- aqueous [La(C₆H₄O₂)(OH)(H₂O)₄] complex, distorted pentagonal bipyramidal, singlet, ligand bound by 2 phenolic O; ligand, in any protonation state: catecholate: B3LYP-D4/C-PCM with no outer waters highest harmonic wavenumber 3871 cm-1
- aqueous [ReO₃(C₃H₃O₄)(H₂O)₂] complex, distorted octahedral, singlet, ligand bound by 1 carboxyl O, protonated at carboxyl O; ligand, in any protonation state: malonate: B3LYP-D4/C-PCM with no outer waters highest harmonic wavenumber 3776 cm-1
- [V(C₂H₅O₇P₂)(OH)(H₂O)₃]⁻(aq), octahedral, triplet, ligand bound by 2 phosphoryl O, protonated at alcohol O and phosphoryl O; ligand, in any protonation state: 1-hydroxyethane-1,1-diphosphonate: B3LYP-D4/C-PCM with no outer waters highest harmonic wavenumber 3820 cm-1
- [Sn(C₁₀H₁₂N₂O₈)]2− in water, roughly trigonal prismatic, singlet, ligand bound by 2 amine N and 4 carboxyl O; ligand, in any protonation state: ethylenediaminetetraacetate: B3LYP-D4/C-PCM with no outer waters highest harmonic wavenumber 3135 cm-1
- aqueous [Hg(C2HO4)(H2O)5]⁺, octahedral, singlet, ligand bound by 1 carboxyl O, protonated at carboxyl O; ligand, in any protonation state: oxalate: B3LYP-D4/C-PCM with no outer waters highest harmonic wavenumber 3823 cm-1
- aqueous [Mo(C₄H₃O₆)(OH)(H₂O)₂] complex, octahedral, triplet, ligand bound by 1 alcohol O and 2 carboxyl O, protonated at alcohol O; ligand, in any protonation state: L-tartrate: B3LYP-D4/C-PCM with no outer waters highest harmonic wavenumber 3791 cm-1
- [Ru(C₃H₂O₄)₃]³⁻ in aqueous solution, octahedral, doublet, ligand bound by 6 carboxyl O; ligand, in any protonation state: malonate: B3LYP-D4/C-PCM with no outer waters highest harmonic wavenumber 3166 cm-1
- aqueous [NbO(H₂PO₄)₂(OH)(H₂O)₂] complex, distorted octahedral, singlet, ligand bound by 2 phosphoryl O, protonated at phosphoryl O ×4; ligand, in any protonation state: phosphate: B3LYP-D4/C-PCM with no outer waters highest harmonic wavenumber 3803 cm-1